| Crystal | Symmetry | Method | Remark | Result |
|---|---|---|---|---|
| Os(0001)/TiSi₂(001) (Fddd) stack | - | r2SCAN+rVV10 | - | W_sep 5.50 J/m2; shortest nearest-neighbor distance across the interface 2.50 Å; work function difference (Os minus TiSi₂) 1.83 eV |
| P42/mnm TiO2(100) on C2/m Al2O3(100) | - | r2SCAN+rVV10 with HSE06 band edges | - | hole barrier from TiO₂ into Al₂O₃ 0.0335 eV; electron barrier from Al₂O₃ into TiO₂ -3.23 eV |
| Co₂MnGe(110)/SrTiO₃(110) stack | - | r2SCAN+rVV10 | - | shortest nearest-neighbor distance across the interface 1.86 Å; interfacial dipole energy 0.668 eV |
| P63mc ZnO(11-20) on Immm CsS(011) | - | r2SCAN+rVV10 with HSE06 band edges | - | hole barrier from ZnO into CsS -1.61 eV; electron barrier from CsS into ZnO -1.79 eV |
| LiF(100)/Sr₃Sn₂O₇(100) stack | - | r2SCAN+rVV10 | - | W_sep 0.647 J/m2; shortest nearest-neighbor distance across the interface 1.88 Å; interfacial dipole energy 0.306 eV |
| L21 Ru₂TiAl | - | r2SCAN meta-GGA | - | bulk modulus B 226 GPa |
| Ru(101̄0)/tetragonal PbTiO₃(100) stack | - | r2SCAN+rVV10 | this method failed a lab check: work of separation | W_sep 2.07 J/m2 |
| TaCoSi | Pnma | r2SCAN meta-GGA | - | bulk modulus B 253 GPa |
| hexagonal Ta₃CoB₅ (tantalum cobalt boride) | P6̄2m | r2SCAN meta-GGA | - | mean atomic volume 9.8 Å^3/atom |
| NaCl(100)/Cu₂CdSnS₄(001) heterostructure | - | r2SCAN+rVV10 with HSE06 band edges | - | hole barrier from NaCl into Cu₂CdSnS₄ -2.62 eV; electron barrier from Cu₂CdSnS₄ into NaCl 2.99 eV |
| hexagonal Nb₆SnC₂P₃ | P6̄m2 | r2SCAN meta-GGA | - | mean atomic volume 15.2 Å^3/atom |
| LiBr(100)/NaCl(100) heterostructure | - | r2SCAN+rVV10 with HSE06 band edges | - | hole barrier from LiBr into NaCl 1.70 eV; electron barrier from NaCl into LiBr 1.15 eV |